Crystal  System  Method  Remark  Principal ¹⁴N hyperfine value (smallest in size) [MHz]  Principal ¹⁴N hyperfine value (middle in size) [MHz]  Principal ¹⁴N hyperfine value (largest in size) [MHz]  Core-polarization part of the isotropic ¹⁴N hyperfine coupling [MHz]
beta-Si3N4  Ge substituting for Si, charge -1, spin 1/2, about Cs symmetry, nucleus: N with 2 Si at 1.70 Å and 1 Ge at 1.88 Å, 1.88 Å from the atom with the most spin  HSE06  this charge is never the stable one  18.8  19.1  23.0  -0.73
sinoite (Si2N2O)  N antisite on the O site, charge +1, spin 1, about Cs symmetry, nucleus: N with 3 Si at 1.69 to 1.74 Å, 2.73 Å from the atom with the most spin, mean of 2 alike  HSE06  HSE06, which gave the structure, may spread the hole too far  1.27  1.32  8.67  -2.29
w-AlN  P substituting for Al, charge -3, spin 1/2, about C1 symmetry, nucleus: N with 4 Al at 1.85 to 1.94 Å, 3.07 Å from the atom with the most spin  HSE06  this charge is never the stable one  13.9  13.9  19.6  -1.52